* CH<sub>2</sub> on Si-terminated NbSi<sub>2</sub>(10-12) with 11.7 preadsorbed Si atoms per nm², 1.53 nm² cell: RPBE//rev-vdW-DF2 (remark: the same calculation in rev-vdW-DF2 missed its lab check on clean surfaces; the layer has a lower arrangement that the search missed) formation energy ΔE<sub>f</sub> with respect to gaseous CH<sub>4</sub> and H<sub>2</sub> 0.41 eV, change in adsorption energy relative to the clean surface (positive = weaker binding) -0.50 eV
* wurtzite aluminum nitride, nearest-neighbor Si<sub>Al</sub>–N<sub>i</sub> pair, charge 0, Cs symmetry, local vibrational mode: the highest of 2, an asymmetric N-N-Si stretch: HSE06 at r²SCAN's lattice harmonic wavenumber ν̃ 1255 1/cm
* gallium zinc oxide (amorphous, 2 Ga per 1 Zn), O atom (neighbours Ga at 1.87 Å (which has 3 O), Ga at 1.88 Å (5 O), Ga at 1.98 Å (5 O); 3.06 Å from the defect) at an O vacancy (charge 0; the missing O was bonded to 3 Ga; nearest metals Ga at 1.4 Å, Ga at 1.6 Å, Ga at 2.0 Å, Zn at 3.4 Å and Ga at 3.5 Å), 1 eV broadening, energy scale calibrated to ZnO's measured peak: r²SCAN with half a core hole (remark: not checked against measurements; a learned potential made the glass) cross section at the 1st of 4 maxima in the O K-edge NEXAFS spectrum 0.78 Mb, maximum cross-section σ<sub>max</sub> of O K-edge absorption peak 2 of 4 1.02 Mb, O K-edge XAS peak height (absolute cross section, 3rd of 4 peaks) 1.04 Mb, maximum cross-section of the 4th of 4 peaks in the O K-edge absorption spectrum 0.47 Mb
* Ta4N5 in I4/m, B migration by the interstitial mechanism, at the highest saddle for diffusion along [001], B next to 1 N, host N displaced off the lattice sites: DFT-r2SCAN net Bader charge of boron 0.39 e, B Bader volume 7.2 Å^3